{"compound": "bare Cu(100) slab", "system": "surface Cu atom (bonded to 8 Cu, and to Mg of the adsorbate; level with the adsorbate-free surface's top heavy atom; one of 4 alike) beside reacted MgCp2 (split into C5H5Mg (on Cu) and C5H5 (on Cu)), adsorbed at a surface density of 0.99 × 10¹⁴ per cm²", "method": "RPBE ΔSCF on r2SCAN+rVV10 geometries", "remark": "its lab check passed, but had no case like this; other products may be lower", "E_B(Cu 2p3/2) (E_F = 0, calibrated to one experimental line) [eV]": 932.67, "binding energy offset of the copper 2p3/2 photoemission peak from the substrate's own peak [eV]": -0.14}